Computed values

rev-vdW-DF2 predicts that the reaction RhCp(CO)2* + O* → Rh(cyclo[CCHCHCHCH])(CO)2* + OH* on Rh(211) precovered with 7.9 O per nm² (1.78 nm² cell) (remark: the barrier may be too high, as the path starts above the reactants' lowest state; the layer rearranges into a higher form than its reference, and a lower one may exist) has a breaking C-H bond distance at the TS of 1.43 Å, a transition-state H–O distance for the bond being formed of 1.25 Å, a transition-state imaginary-mode wavenumber with immobile slab atoms, sign dropped of 1519 cm⁻¹, a net adsorbate charge at the transition state from Bader analysis of -0.70 e and a ZPE correction to Ea,fwd of -0.16 eV.